DFT results

tetragonal BaNi2As2(100) surface [I4/mmm], slab thickness = 6.1 Å | PET-OMat-S (machine-learned potential) | surface formation energy: 0.6 J/m^2
Cu3Sn [P63/mmc], (0001) surface, 4.2 Å film | r²SCAN | surface formation energy: 1.0 J/m^2
SrCaF4 [P4/mmm] | PBE+D3(BJ) | incompressibility: 73 GPa
W4GaS8 (tungsten gallium sulfide) [F-43m], (001) facet, slab thickness = 9.8 Å | GGA-PBE | density of states within about 0.2 eV of the Fermi energy: 0.359 states/eV per atom